Calculated properties

CdPaPuO6 in #102 was studied in r2SCAN+U, where its net spin moment equals 0.33 μ_B/atom. Mg5AuGa4 in P4/mmm was studied in r2SCAN, where its lightness (L*) equals 93, its redness (a*) equals 3, its colour coordinate b* equals 13 and its CIELAB chroma C* equals 13. NaZn2AlTe4 in #121 was studied in r2SCAN+rVV10, where its energy separation ΔE to the next valence band equals 0.02 eV. LaNi2Au in #51 was studied in r2SCAN, where its formation energy per atom equals -0.50 eV atom⁻¹. Pd3Au2Bi in #164 was studied in r2SCAN, where its Pd 4d projected DOS at the Fermi level (states/eV per Pd atom) equals 0.33, its Au 5d projected DOS at the Fermi level (states/eV per Au atom) equals 0.12, its Bi 6s projected DOS at the Fermi level (states/eV per Bi atom) equals 0.091 and its Bi 6p projected DOS at the Fermi level (states/eV per Bi atom) equals 0.50. CsBiIn2Br6 in R3 was studied in r2SCAN+rVV10 shifted to the HSE06 gap, where its long-wavelength index of refraction equals 2.19, its ε∞ equals 4.82, its 589 nm refractive index equals 2.46, its optical anisotropy Δn in the long-wavelength limit equals 0.041, its birefringence at 589 nm equals 0.049 and its lowest photon energy with direct absorption coefficient α_dir ≥ 1 μm⁻¹ equals 2.33 eV. Within r2SCAN, CsScH2As2O8 in #14 is found to have a magnitude of CQ(Sc) of 7.04 MHz and a highest-frequency Sc NQR line of 1.36 MHz. LiGdCu2P2 in #164 was studied in r2SCAN, where its volume-normalised absorption cross-section of a small spherical particle in water over 400–700 nm equals 12 μm²/μm³ and its volume-normalised absorption cross-section of a small spherical particle in water over 700–1350 nm equals 3.4 μm²/μm³. Within r2SCAN, V4S9Br4 in #129 (remark: With all its spins parallel, the crystal lies 44 meV per spin above this order in r2SCAN+rVV10, which is far more than in the model. So its spins don't follow the model, and none of these values can be relied on) is found to have a mean combined spin moment of each V atom and the polarization it induces of 1.29 μB. Within r2SCAN+rVV10, Sr3Mg2Bi4 in #12 is found to have a Sr 4d projected DOS at the Fermi level (states/eV per Sr atom) of 0.11, a Bi 6s projected DOS at the Fermi level (states/eV per Bi atom) of 0.009 and a Bi 6p projected DOS at the Fermi level (states/eV per Bi atom) of 0.28. Within r2SCAN+rVV10, PS2 in #4 is found to have an energy separation ΔE to the next valence band of 0.04 eV. Within r2SCAN with spin–orbit coupling, Mg6HfS8 in #225 is found to have an energy separation between the VBM and the split-off band of 0.15 eV, a valence-band spin-splitting energy of 0.00 meV, a valence-band linear Rashba/Dresselhaus spin-splitting coefficient of 0.00 eV Å, a spin splitting of the conduction band of 0.00 meV and a k-linear conduction-band spin-splitting coefficient of 0.00 eV Å.